First-principles data

crystal & symmetry & system & method & calculated bandgap [eV] \\
\hline
Au1 S1 Sr1 Te2 Y1 & Cmcm & on the lattice of SrLaAuSTe2 & DFT (PBEsol) & 0.7 \\